Calculated properties

Within r2SCAN+rVV10, wurtzite AlN alloyed with Ca and Ti at 16.7% and 16.7% of the cation sites, respectively ((0001) film at 0% biaxial strain, one quasi-random Al32Ca8Ti8N48 cell, uniform polarization reversal through the layered hexagonal structure) (remark: not checked against measurements) is found to have a barrier height for polarization switching of 334.7 meV per formula unit, an energy of the switched state relative to the initial state, with the dopant sites unchanged of -5.3 meV per formula unit and a P_s along c (ΔP/2) of 118.8 μC cm⁻². Within DFT-LDA, the polar Pca2₁ phase of HfO2 with 6.25 cat.% Lu and compensating vacancies on 1.56% of O sites ((111) film at 0% biaxial strain, one quasi-random Hf30Lu2O63 cell, uniform polarization reversal with oxygen crossing the cation planes, through Pbcm) (remark: not checked against measurements) is found to have a barrier height for polarization switching of 168.9 meV per formula unit, an energy of the switched state relative to the initial state, with the dopant sites unchanged of 2.3 meV per formula unit and a P_s along c (ΔP/2) of 66.9 μC cm⁻². La/Ta co-substituted Pca2₁ Hf0.5Zr0.5O2 (La on 6.25% of cation sites, Ta on 6.25% of cation sites) ((001) film at -2% biaxial strain, one quasi-random Hf14Zr14La2Ta2O64 cell, uniform polarization reversal with oxygen crossing the cation planes, through Pbcm) was studied in DFT-LDA (remark: not checked against measurements), where its barrier height for polarization switching equals 123.1 meV per formula unit, its energy of the switched state relative to the initial state, with the dopant sites unchanged equals -0.4 meV per formula unit and its P_s along c (ΔP/2) equals 68.8 μC cm⁻². wurtzite-structure GaN with 33.3% of its cation sites occupied by Gd ((0001) film at +1% biaxial strain, one quasi-random Ga32Gd16N48 cell, uniform polarization reversal through the layered hexagonal structure) was studied in HSE06 on r2SCAN+rVV10 geometries (remark: not checked against measurements), where its barrier height for polarization switching equals 319.2 meV per formula unit. wurtzite AlN alloyed with Zn and Ti at 8.33% and 8.33% of the cation sites, respectively ((0001) film at -1% biaxial strain, one quasi-random Al40Zn4Ti4N48 cell, lowest unconstrained path found for polarization reversal in 48 formula units) was studied in DFT (PBEsol) (remark: not checked against measurements), where its barrier height for polarization switching equals 86.1 meV per formula unit. wurtzite GaN alloyed with Sr and Ge at 4.17% and 4.17% of the cation sites, respectively (stress-free, one quasi-random Ga44Sr2Ge2N48 cell, uniform polarization reversal through the layered hexagonal structure) was studied in DFT-LDA (remark: not checked against measurements), where its barrier height for polarization switching equals 469.1 meV per formula unit, its energy of the switched state relative to the initial state, with the dopant sites unchanged equals 2.6 meV per formula unit and its P_s along c (ΔP/2) equals 134.0 μC cm⁻². Within DFT (r2SCAN), N-substituted o-HfO2 (Pca2₁, polar) with N on 3.12% of anion sites and compensating vacancies on 1.56% of O sites ((111) film at +2% biaxial strain, Hf32O61N2 cell, uniform polarization reversal through the tetragonal structure) (remark: not checked against measurements; the tetragonal structure is distorted) is found to have a barrier height for polarization switching of 46.2 meV per formula unit, an energy of the switched state relative to the initial state, with the dopant sites unchanged of -1.0 meV per formula unit and a P_s along c (ΔP/2) of 43.2 μC cm⁻². Within DFT (PBEsol), the polar Pca2₁ phase of Hf0.5Zr0.5O2 with 3.12 cat.% Sr and compensating vacancies on 1.56% of O sites ((111) film at 0% biaxial strain, one quasi-random Zr16Hf15SrO63 cell, lowest unconstrained path found for polarization reversal in 32 formula units) (remark: not checked against measurements) is found to have a barrier height for polarization switching of 44.2 meV per formula unit. wurtzite AlN alloyed with Ca and Zr at 8.33% and 8.33% of the cation sites, respectively ((0001) film at +3% biaxial strain, one quasi-random Al40Ca4Zr4N48 cell, uniform polarization reversal through the layered hexagonal structure) was studied in r2SCAN+rVV10 (remark: not checked against measurements), where its barrier height for polarization switching equals 181.8 meV per formula unit, its energy of the switched state relative to the initial state, with the dopant sites unchanged equals 8.8 meV per formula unit and its P_s along c (ΔP/2) equals 105.5 μC cm⁻². Within HSE06 on r2SCAN+rVV10 geometries, wurtzite-structure ZnS with 4.17% of its cation sites occupied by Ca (stress-free, one quasi-random Zn46Ca2S48 cell, lowest unconstrained path found for polarization reversal in 48 formula units) (remark: not checked against measurements) is found to have a barrier height for polarization switching of 68.4 meV per formula unit. polar orthorhombic (Pca21) ZrO2 with Ga on 6.25% of the cation sites and compensating vacancies on 1.56% of the O sites ((001) film at +3% biaxial strain, one quasi-random Zr30Ga2O63 cell, uniform polarization reversal with oxygen crossing the cation planes, through Pbcm) was studied in r2SCAN+rVV10 (remark: not checked against measurements; the polar phase is strongly distorted), where its barrier height for polarization switching equals 164.0 meV per formula unit, its energy of the switched state relative to the initial state, with the dopant sites unchanged equals 7.5 meV per formula unit and its P_s along c (ΔP/2) equals 77.1 μC cm⁻². Within r2SCAN+rVV10, Y/Mo co-substituted Pca2₁ HfO2 (Y on 6.25% of cation sites, Mo on 3.12% of cation sites) (stress-free, one quasi-random Hf29Y2MoO64 cell, uniform polarization reversal with oxygen crossing the cation planes, through Pbcm) (remark: not checked against measurements) is found to have a barrier height for polarization switching of 159.5 meV per formula unit, an energy of the switched state relative to the initial state, with the dopant sites unchanged of 1.7 meV per formula unit and a P_s along c (ΔP/2) of 67.9 μC cm⁻².